Simulation summary

We ran LDA on an arsenic-on-tellurium substitution (As(Te)) (site 1 of 4) in HfZr2Se2Te4 (P1) (1 in 16) (remark: doubtful: it includes the strain energy of another functional's geometry) and found that its substitution energy is 0.52 eV.
When an indium-on-ruthenium substitution (In(Ru)) in RuB2 (ruthenium diboride) (Pmmn) (1 in 8) is calculated with LDA (remark: doubtful: it includes the strain energy of another functional's geometry), the substitution energy is 5.09 eV.
When a lithium-on-aluminum substitution (Li(Al)) (next to 7 Al and 5 Mn) in γ2-Mn5Al8 (R3m) (1 in 16) is calculated with HSE06 (remark: doubtful: it includes the strain energy of another functional's geometry), the substitution energy is 0.11 eV.
When Cl substituting for S (site 1 of 2) in a sheet of TiS2I2 (1 in 12) is calculated with vdW-DF-C09 (remark: doubtful: it includes the strain energy of another functional's geometry), the substitution energy is 0.41 eV.
We ran r2SCAN on an aluminum-on-cadmium substitution (Al(Cd)) in CdHgZn2S4 (Pm) (1 in 4) and found that its substitution energy is -0.19 eV.
We ran MACE-MPA-0 (machine-learned potential) on Sb substituting for Mo (site 2 of 2) in TiMo2S6 (Cm) (1 in 6) (remark: doubtful: it includes the strain energy of another functional's geometry) and found that its substitution energy is 4.06 eV.
When Br substituting for Ge in antifluorite Mg2Ge (Fm-3m) (1 in 16) is calculated with LDA, the substitution energy is 0.74 eV.
We ran r2SCAN on a tin-on-platinum substitution (Sn(Pt)) in PtSbTe (P213) (1 in 8) and found that its substitution energy is 1.73 eV.
When a selenium-on-fluorine substitution (Se(F)) (2-fold site) in PdAgF4 (C2/c) (1 in 16) is calculated with PBEsol, the substitution energy is 0.71 eV.
We ran PET-OMat-S (machine-learned potential) on an iron-on-cobalt substitution (Fe(Co)) in Mo3Co (Pm-3n) (1 in 8) and found that its substitution energy is 0.09 eV.
When a gold-on-rhodium substitution (Au(Rh)) (site 1 of 3) in Sr2Rh4AgSb3 (P-4m2) (1 in 16) is calculated with HSE06 (remark: doubtful: it includes the strain energy of another functional's geometry), the substitution energy is 1.36 eV.
We ran r2SCAN on a scandium-on-copper substitution (Sc(Cu)) in SrCu2O2 (I41/amd) (1 in 12) and found that its substitution energy is -0.89 eV.
When an yttrium-on-titanium substitution (Y(Ti)) (10-fold site) in Ti2PtNiSi2 (R3m) (1 in 8) is calculated with PBEsol, the substitution energy is 0.85 eV.
We ran r2SCAN on an iridium-on-platinum substitution (Ir(Pt)) in Ti3Pt (Pm-3n) (1 in 8) and found that its substitution energy is 0.31 eV.
We ran mBEEF on Au substituting for Ag (next to 8 Ag and 4 Al) in Ag3Al (C2/c) (1 in 24) (remark: doubtful: it includes the strain energy of another functional's geometry) and found that its substitution energy is -0.53 eV.
We ran PBEsol on Ti substituting for Ta in Ta2Pt9Al (P4/mmm) (1 in 4) and found that its substitution energy is -1.28 eV.